DFT results

hybrid DFT (HSE06) gives the (110) surface of TiTaWAl (F-43m) (4.5 Å film) (remark: doubtful: it includes the strain energy of another functional's geometry) a surface energy per unit area of 2.56 J m⁻².
DFT-PBEsol gives a (110)-oriented BaSr₂CrF₈ surface (No. 2) (film thickness 7.1 Å) a surface energy per unit area of 0.30 J m⁻².
HISS predicts that a (001)-oriented YPd₂Ga surface (No. 62) (film thickness 8.3 Å) (remark: doubtful: it includes the strain energy of another functional's geometry) has a surface energy per unit area of 1.42 J m⁻².
DFT (LDA) gives a (001)-oriented marcasite-type nickel diselenide surface (No. 58) (film thickness 5.4 Å) (remark: doubtful: it includes the strain energy of another functional's geometry) a surface energy per unit area of 0.67 J m⁻².
PET-MAD-S 1.6 (machine-learned potential) gives the (001) surface plane of cesium diiodobromide (CsI₂Br) (No. 62) (film thickness 14.5 Å) a surface energy per unit area of 0.11 J m⁻².
DFT-PBEsol predicts that a (100)-oriented La₂Fe₂O₃S₂ surface (No. 139) (film thickness 7.9 Å) has a surface energy per unit area of 0.86 J m⁻².
hybrid DFT (HSE06) predicts that a (010)-oriented Cd₂ZnWO₆ surface (No. 14) (film thickness 11.0 Å) has a surface energy per unit area of 0.69 J m⁻².
TM predicts that a (001)-oriented ZrNiSi surface (No. 129) (film thickness 6.3 Å) (remark: doubtful: it includes the strain energy of another functional's geometry) has a surface energy per unit area of 2.06 J m⁻².
hybrid DFT (HSE06) predicts that a (100)-oriented MgAu₈Ga₂ surface (No. 12) (film thickness 14.2 Å) (remark: doubtful: it includes the strain energy of another functional's geometry) has a surface energy per unit area of 0.79 J m⁻².
PBEsol+D3 gives a (010)-oriented Ag₂CdGeSeTe₃ surface (No. 8) (film thickness 4.4 Å) (remark: doubtful: it includes the strain energy of another functional's geometry) a surface energy per unit area of 0.51 J m⁻².
DFT (r2SCAN) gives a (110)-oriented Nb₃In surface (No. 123) (film thickness 9.6 Å) a surface energy per unit area of 1.89 J m⁻².
mBEEF predicts that the (10-10) surface of Sc4CoPd2Zn (R-3m) (4.0 Å film) (remark: doubtful: it includes the strain energy of another functional's geometry) has a surface energy per unit area of 1.47 J m⁻².
DFT-PBEsol predicts that the (010) surface of CrAl (Pnma) (8.3 Å film) (remark: doubtful) has a surface energy per unit area of 2.05 J m⁻².
hybrid DFT (HSE06) predicts that a (110)-oriented AuBi surface (No. 225) (film thickness 14.4 Å) (remark: doubtful: it includes the strain energy of another functional's geometry) has a surface energy per unit area of 0.47 J m⁻².
DFT (LDA) predicts that a (010)-oriented Li₂TlCl₃ surface (No. 71) (film thickness 7.7 Å) (remark: doubtful: it includes the strain energy of another functional's geometry) has a surface energy per unit area of 0.24 J m⁻².
DFT (LDA) gives a (112̄0)-oriented Ba₂MgAu₆Al surface (No. 166) (film thickness 10.3 Å) (remark: doubtful: it includes the strain energy of another functional's geometry) a surface energy per unit area of 0.91 J m⁻².
hybrid DFT (HSE06) gives a (112̄0)-oriented CuInO₃ surface (No. 160) (film thickness 8.5 Å) (remark: doubtful: it includes the strain energy of another functional's geometry) a surface energy per unit area of 0.63 J m⁻².
hybrid DFT (HSE06) predicts that a (100)-oriented Co₂Zn₂Ga surface (No. 127) (film thickness 5.9 Å) (remark: doubtful: it includes the strain energy of another functional's geometry) has a surface energy per unit area of 0.77 J m⁻².
DFT-PBEsol predicts that the (010) surface of Sr2CaGa2Ge2 (Immm) (9.2 Å film) has a surface energy per unit area of 0.92 J m⁻².
hybrid DFT (HSE06) gives a (100)-oriented Au₂Al surface (No. 62) (film thickness 6.8 Å) (remark: doubtful: it includes the strain energy of another functional's geometry) a surface energy per unit area of 1.24 J m⁻².
DFT-PBEsol gives a (010)-oriented Hg₃S₂Se surface (No. 9) (film thickness 12.7 Å) a surface energy per unit area of 0.21 J m⁻².
r2SCAN+D3(BJ) predicts that a (001)-oriented CsTl₂NbTe₄ surface (No. 121) (film thickness 4.5 Å) has a surface energy per unit area of 0.20 J m⁻².
DFT (r2SCAN) predicts that a (112̄0)-oriented La₂CoRhO₆ surface (No. 148) (film thickness 8.4 Å) has a surface energy per unit area of 1.18 J m⁻².
DFT (r2SCAN) gives a (100)-oriented CoNbGe₂ surface (No. 129) (film thickness 9.2 Å) a surface energy per unit area of 1.94 J m⁻².
r2SCAN+SOC predicts that the (101) surface of Ti5AlPb2 (I4/mcm) (9.3 Å film) (remark: doubtful: it includes the strain energy of another functional's geometry) has a surface energy per unit area of 1.61 J m⁻².
PET-OMat-S (machine-learned potential) predicts that the (110) surface of V3Se4 (C2/m) (16.0 Å film) (remark: not the ground state) has a surface energy per unit area of 0.66 J m⁻².
hybrid DFT (HSE06) predicts that a (010)-oriented WAlO₄ surface (No. 65) (film thickness 13.3 Å) (remark: doubtful: it includes the strain energy of another functional's geometry) has a surface energy per unit area of 0.84 J m⁻².
DFT (r2SCAN) predicts that a (010)-oriented Ti₅Ge surface (No. 65) (film thickness 6.4 Å) has a surface energy per unit area of 2.15 J m⁻².
HISS+SOC gives the (001) surface plane of strontium tellurate (SrTeO₄) (No. 13) (film thickness 10.6 Å) (remark: doubtful: it includes the strain energy of another functional's geometry) a surface energy per unit area of 0.70 J m⁻².
DFT (r2SCAN) gives a (100)-oriented SrTiNiAs₂ surface (No. 119) (film thickness 3.9 Å) a surface energy per unit area of 1.03 J m⁻².
PET-MAD-S 1.6 (machine-learned potential) gives a (112̄0)-oriented BaCuBi surface (No. 187) (film thickness 4.6 Å) a surface energy per unit area of 0.65 J m⁻².
PET-OMat-S (machine-learned potential) predicts that a (010)-oriented Sc₂ZrNiAu₂Al₃ surface (No. 38) (film thickness 18.7 Å) has a surface energy per unit area of 1.45 J m⁻².